First-principles data

SrLa$_2$TeO$_7$ (P2$_1$/c) by r²SCAN → bulk elastic modulus 101 GPa